DFT results

We ran r2SCAN meta-GGA on O vacancy decorated with 2 F atoms near the amorphous Al2O3/amorphous InGaZnO4 interface (2.0 angstroms inside the Al2O3 (amorphous) from interface 2) (remark: one site in one model; not checked against measurements) and found that its total energy gain from adding 2 free F atoms, charge state 0 throughout is 11.97 eV.

When MgO:Be (rock salt, 1 Be_Mg in 16 f.u.) ((111)-oriented film under -2% biaxial strain, space group Cm) is calculated with r²SCAN+rVV10 (remark: not checked against measurements), the calculated VBM–CBM gap is 5.81 eV.

When one Ar atom in hydrogenated amorphous silicon carbide (SiC:H) with 42% H (modelled as Si40C44H60) (at one cell's lowest site, centred 2.85 Å from the nearest atom of the undisturbed glass, closest contact Ar to H 2.86 Å, at rest) is calculated with r²SCAN+rVV10 (remark: the glass is a bond-switching model), the net Bader charge of the argon atom is -0.01 e, the greatest distance moved by any atom of the glass is 0.03 Å and the strain energy E_strain of the host glass is 0.00 eV.

When the reaction Hf(NMe2)4 → Hf(NMe2)3* + NMe2* (Hf(NMe2)4 = tetrakis(dimethylamido)hafnium) at a full inhibitor layer of methanesulfonic acid (bound by MeSO3H → CH3SO3* + ½ H2; 5.7 per nm²) on clean (0001) facet of Ru (1.57 nm² periodic slab model) is calculated with r²SCAN+rVV10 (remark: not checked against measurements; a structure isn't fully relaxed; an inhibitor lifts off the surface, over an unknown barrier; from a constrained structure, not a true saddle; includes a rearrangement of the surface; the inhibitors move aside, over an unknown barrier), the ΔETS (vs. separated reactants) is 3.18 eV, the barrier height measured from the adsorbed state is 3.89 eV and the shift of the transition-state energy by the inhibitor, inhibited less uninhibited surface, each at its best site is 6.38 eV.